Simulation summary

formula; space group; functional; result
BeLiSb; R3m; DFT-HSE06; "assured electron DOS mass m_de calculated with the HSE06 hybrid functional 2.01 m₀; smallest HSE06 direct gap between the first and second conduction bands near the band edge (up to 5 eV) 0.03 eV; HSE06 limited electron DOS mass 2.01 m₀"
La2Pb3S12Sn3; Pmc21; DFT-HSE06; "assured electron DOS mass m_de calculated with the HSE06 hybrid functional 0.28 m₀; smallest HSE06 direct gap between the first and second conduction bands near the band edge (up to 5 eV) 0.33 eV; HSE06 limited electron DOS mass 0.28 m₀"
Bi2S3; P21/m; DFT-HSE06; "assured electron DOS mass m_de calculated with the HSE06 hybrid functional 0.88 m₀; smallest HSE06 direct gap between the first and second conduction bands near the band edge (up to 5 eV) 0.30 eV"